Calculated properties

At the DFT-PBEsol level, the (010) surface of MnSbS2Cl (Pnma) (7.5 Å film) (remark: not the ground state) shows a CBM depth below vacuum of 4.30 eV.
According to DFT-r2SCAN, MnFeCo4Ni8 (Cm) has an average distance between Fe and its 12 nearest neighbours of 2.498 angstrom and an average distance between Mn and its 12 nearest neighbours of 2.503 angstrom.
According to DFT-r2SCAN, Co<sub>2</sub>Pt<sub>2</sub>NiAl (C2/m) has an E<sub>form</sub> of -0.33 eV/atom.
According to DFT-HSE06, the (100) surface of ZnSeF (C2) (17.0 Å thick film) has a calculated smallest direct gap of 2.302 eV.
At the DFT-PBEsol level, AgCu3 (R-3m) shows a density of states within about 0.4 eV of the Fermi energy of 0.293 states/eV per atom.
At the DFT-HSE06 level, a neutral Ni vacancy defect in Mo<sub>3</sub>Ru<sub>2</sub>Ni (P-6m2) (54 atoms per supercell, pure elements as reference) (remark: doubtful: it includes the strain energy of another functional's geometry) shows an E<sub>f</sub> of 1.97 eV.
According to DFT-PBEsol, the (010) surface of TaNb<sub>2</sub>W<sub>2</sub>Si<sub>10</sub> (Fmmm) (8.0 Å thick film) has a density of states within about 0.2 eV of the Fermi energy of 0.554 states/eV per atom.
According to DFT-r2SCAN, In<sub>2</sub>HfO<sub>5</sub> (Cmcm) has an E<sub>form</sub> of -2.51 eV/atom.